When platinum indium sulfide (Pt3In2S2) (R-3m) is calculated with vdW-DF3-opt1 (remark: doubtful: it includes the strain energy of another functional's geometry), the formation energy is -0.45 eV per atom. We ran DFT-PBEsol on B3AlP2Sb2 (P3m1) and found that its formation energy is 0.14 eV per atom.